Calculated properties

At the PBEsol level, Rh3Te4 (C2/m) shows a DOS within ~0.2 eV of EF of 0.556 states/eV per atom.
At the PBE level, a (100)-oriented surface of ordered Ge0.5SiSn0.5C (No. 119) (5.3 Å thick) shows a surface energy γ of 1.29 J m-2.
At the MACE-MPA-0 (machine-learned potential) level, a (100)-oriented surface of ordered Ba0.5Sr0.5Hf0.5Zr0.5O3 (No. 82) (5.9 Å thick) shows a surface energy γ of 0.90 J m-2.
According to r2SCAN+rVV10, a two-dimensional structure of Ge2Sb2S5 (No. 164) (2-layer slab) has an EA of 4.79 eV.
According to PBE, a two-dimensional structure of Mo3Te4Se2 has an EA of 3.76 eV.
At the PBEsol level, a (100)-oriented surface of ordered Ga0.6Al0.4As0.2Sb0.8 (No. 44) (8.6 Å thick) shows an IP of 4.70 eV.
According to PBE, the point defect V_Ga^{0} in ordered In0.5Ga0.25Al0.25P (No. 111) (32-atom supercell, elemental reference states) has an E_form of 4.46 eV.
At the PBE+D3(BJ) level, a (100)-oriented surface of ordered Sn0.5Ge0.5O2 (No. 65) (9.7 Å thick) (remark: doubtful: it includes the strain energy of another functional's geometry) shows a surface energy γ of 1.39 J m-2.
According to LDA, a (100)-oriented surface of GaAl2N2As (No. 119) (8.4 Å thick) has a computed bandgap of 0.00 eV.
At the PBEsol level, the point defect Ta_Zr (site 2 of 3) in HfZr3CN3 (No. 160) (site fraction 1/12) shows a DOS within ~0.4 eV of EF of 0.300 states/eV per atom.
According to PBE, a (100)-oriented surface of LiCu2P2 (No. 139) (3.9 Å thick) has a DOS within ~0.2 eV of EF of 0.461 states/eV per atom.
At the PBE level, LaCoSi (No. 129) shows a DOS within ~0.4 eV of EF of 0.651 states/eV per atom, a spin polarisation in the vicinity of the Fermi level of 15.08 % and a largest atomic spin magnetic moment of 0.357 Bohr magnetons.